First-principles data

Q: What does r²SCAN+rVV10 give for a Cl atom (bonded to Zr; one of 4 alike) of intact adsorbed ZrCl4 on amorphous Si3N4 slab with 4.3 F/nm² and 4.3 NH/nm² on its surface (θ = 0.86 nm⁻²) (remark: one small patch, and a learned potential made the glass; the surface is metastable, as it has a lower form)?
A: The bond distance R(Cl–Zr) is 2.37 angstrom and the vertical offset Δz from the highest non-H atom of the pre-adsorption surface is 1.8 angstrom.

Q: What does r²SCAN+rVV10 give for a Cl atom (bonded to Zr; accepting an H bond from O; one of 4 alike) of intact adsorbed ZrCl4 on hydroxylated MgO(111), with 13.1 bridging OH per nm² (coverage 1.09 per nm²)?
A: The bond distance R(Cl–Zr) is 2.53 angstrom, the d(H···A) of the H-bond accepted from O is 2.06 angstrom and the vertical offset Δz from the highest non-H atom of the pre-adsorption surface is 2.9 angstrom.